Computed values

Sc2RhIr (space group Fm-3m) was studied in r2SCAN, where its calculated Eg equals 0.00 eV.

Measurements on CuGaSe1.5S0.5 (alloy, I-42d) find an optical gap of 1.67 eV (absorption). ordered CuGaSe1.5S0.5 (space group Fmm2) was studied in HSE06, where its calculated Eg equals 1.10 eV.